Computed values

Formula & Case & Method & Remark & ²⁹Si principal hyperfine coupling constant (smallest in magnitude) [MHz] & Intermediate-magnitude principal value of the ²⁹Si hyperfine tensor [MHz] & ²⁹Si HF tensor principal value A$_{ii}$ (largest in magnitude) [MHz] \\
\hline
4H-silicon carbide & vanadium incorporated on the silicon sublattice next to the carbon vacancy, 4H polytype, charge 0, spin 1/2, on the hexagonal site of C and the hexagonal site of Si, about Cs symmetry, nucleus: Si with 3 C at 1.88 to 1.93 Å, 2.72 Å from the atom with the most spin & hybrid DFT (HSE06) & the isotropic part lacks core polarization & 208 & 208 & 278 \\
diamond cubic silicon & substitutional carbon next to substitutional indium (C$_{\mathrm{Si}}$–In$_{\mathrm{Si}}$), charge 0, spin 1/2, about Cs symmetry, nucleus: Si with 4 Si at 2.36 Å, 3.78 Å from the atom with the most spin, mean of 2 alike, the lower in isotropic coupling's size of 2 such & hybrid DFT (HSE06) & the cell is far too small for this state; the isotropic part lacks core polarization & 0.18 & 0.24 & -6.72 \\